BaTeSe2 in C2/c, (001) surface, 10.8 Å film | hybrid DFT (HSE06) | calculated band-gap energy: 1.35 eV
inverse trirutile Cr₂WO₆ (100) surface, film thickness 4.6 Å | hybrid DFT (HSE06) (remark: not the ground state) | calculated band-gap energy: 2.36 eV
N2 Sb1 U2 (101) surface in I4/mmm, film thickness 7.3 Å | HISS (remark: doubtful) | calculated band-gap energy: 0.52 eV
La1 Mg5 Sr4 (101) surface in P4/mmm, film thickness 12.0 Å | hybrid DFT (HSE06) | calculated band-gap energy: 0.00 eV